DFT results

Na2Mg5InSn2 in P6_3/mmc, no. 194 was studied in r2SCAN, where its formation enthalpy equals -0.1 eV atom⁻¹.